Computed values

zircon-type ZrSiO4(100)/cubic GaSb(110) stack; r²SCAN+rVV10; work of separation 0.779 J/m²; shortest distance across 2.00 Å; interface dipole -0.198 eV